Computed values

Task: estimate the HSE06 result for a neutral vacancy on the S sublattice (V<sub>S</sub>) (site 5 of 6) in Cd<sub>2</sub>Hg<sub>3</sub>ZnS<sub>6</sub> (P3m1) (48 atoms per supercell).
Answer: computed widest gap near the Fermi level 1.343 eV and computed gap between filled and empty levels 1.343 eV

Task: estimate the PBEsol+D3(BJ) result for an isolated sheet of PbCdBr<sub>2</sub>I<sub>2</sub> (C2/m) (2 layers thick).
Answer: ionization energy 6.28 eV

Q: What does r2SCAN+SOC give for La2AsTe (R-3m) (remark: doubtful: it includes the strain energy of another functional's geometry)?
A: The formation energy is -1.91 eV per atom.

Task: estimate the PET-OMat-S (machine-learned potential) result for YScMn<sub>2</sub>CSi<sub>2</sub> (Cm).
Answer: formation energy -0.65 eV per atom

Task: estimate the PBEsol result for Au<sub>5</sub>Zn<sub>2</sub>(001) (C2/c) (11.0 Å thick film).
Answer: density of states within about 0.2 eV of the Fermi level 0.294 states/eV per atom

Q: What does r2SCAN give for Sr<sub>3</sub>YZn<sub>4</sub> (P4/mmm)?
A: The volume is 27.4 Å³ per atom.

Q: What does HSE06 give for Pb substituting for Mg in Mg2C3 (Pnnm) (1 in 16)?
A: The computed widest gap near the Fermi level is 2.093 eV and the computed gap between filled and empty levels is 2.093 eV.

Task: estimate the r2SCAN result for B incorporated on the Cu sublattice in stannite-type Cu2ZnGeTe4 (1 out of 8).
Answer: lattice constant a 6.031 Å, lattice constant c 11.97 Å, mean distance from the doped site to its 4 nearest neighbours 2.347 Å and change in volume per atom -0.043 %